| Crystal | System | Theory | Remark | Indium-115 quadrupolar coupling C_Q [MHz] |
|---|---|---|---|---|
| InGaZnO4 with an amorphous structure | In atom (bonded to 5 O and 1 H; to 5 O without the defect; 2.02 Å from the defect) at interstitial H (charge -1; as H on metal; nearest metals In at 1.8 Å, In at 2.0 Å, Ga at 3.0 Å, Ga at 3.0 Å and In at 3.1 Å) | LAK on r²SCAN geometries | such values missed their lab check, which had only other elements; a learned potential made the glass; usually not the lowest form at this charge; includes a lasting rearrangement of the glass | -192 |